DFT results

Formula & Space group & Case & Theory & Remark & Result & observed \\
\hline
CsCaAu$_3$ & Pm$\bar{3}$m, no. 221 & - & the learned potential PET-MAD, at its own relaxed structure and not DFT's & - & MLIP-relaxed volume 35.64 Å^3/atom; MLIP formation energy (MLIP-relaxed structures) -0.229 eV/atom; ML-potential decomposition energy (negative if stable, all structures relaxed with the same potential) 364 meV atom⁻¹ & - \\
KTiF$_4$ & Cmcm, no. 63 & - & r2SCAN+rVV10 & - & heat of formation -3.54 eV/atom & - \\
CoSiF8 & P-43m & - & r2SCAN+U & the magnetic order is undecided & net magnetic moment μ 0.50 μB per atom & - \\
GdNiZnGa$_3$ & Cmcm, no. 63 & - & r2SCAN+rVV10 & - & D$_{calc}$ 8.23 g/cm^3; decomposition energy (negative if stable) 12 meV atom⁻¹; cohesive energy E$_c$ 3.87 eV/atom; Fermi-level density of states 0.26 per eV per atom & - \\
Ba$_2$OI$_2$ & Ibam, no. 72 & - & r²SCAN & - & heat of formation -2.49 eV/atom & - \\
Ti$_4$ReOsPd$_2$ & P4/mmm, no. 123 & - & PBE & - & heat of formation -0.56 eV/atom & - \\
YAu$_2$Si$_2$ (103) & I4/mmm, no. 139 & - & r²SCAN & - & surface energy γ 0.86 J/m2 & - \\
NaGdTiO$_4$ & Pnma, no. 62 & - & r2SCAN+U & the magnetic order is undecided & maximum on-site magnetic moment 6.85 μB; saturation magnetization 0.00 T; energy of the lowest non-ferromagnetic order relative to the ferromagnetic state 0.0 meV per magnetic atom & - \\
ordered Zr$_{0.5}$Ti$_{2.5}$Te & P$\bar{4}$m2, no. 115 & - & PBE & - & net magnetic moment μ 0.00 μB per atom & - \\
NaYb$_2$F$_5$ & Pbam, no. 55 & - & r²SCAN & - & D$_{calc}$ 7.49 g/cm^3; decomposition energy (negative if stable) 66 meV atom⁻¹; cohesive energy E$_c$ 4.88 eV/atom & - \\
LaCo2B3 & I4/mmm & - & r²SCAN & - & net magnetic moment μ 0.00 μB per atom & - \\
LiMgF$_3$ & R3c, no. 161 & - & PBE0 & - & mean atomic volume 10.0 Å^3/atom & - \\
Ba$_2$LaBiO$_6$ & Fm$\bar{3}$m, no. 225 & temperature: 1600 & PET-MAD & - & mean CLTE, 300 K to 1600 K (MD, universal potential) 12.3 ppm/°C & - \\
CsCoCl$_3$ & P6$_3$/mmc, no. 194 & - & r2SCAN+rVV10 & - & D$_{calc}$ 3.79 g/cm^3; decomposition energy (negative if stable) -32 meV atom⁻¹; cohesive energy E$_c$ 3.60 eV/atom & - \\
Ba(OH)$_2$·H$_2$O & Pm, no. 6 & - & r2SCAN+rVV10 & - & D$_{calc}$ 3.82 g/cm^3; decomposition energy (negative if stable) 23 meV atom⁻¹; cohesive energy E$_c$ 4.15 eV/atom & Ba(OH)2(H2O)1 (phase not stated): density 3.74 g/cm³ \\
Cs$_2$Se & P4$_2$/mnm, no. 136 & - & HSE06 & - & calculated E$_g$^dir 1.93 eV & - \\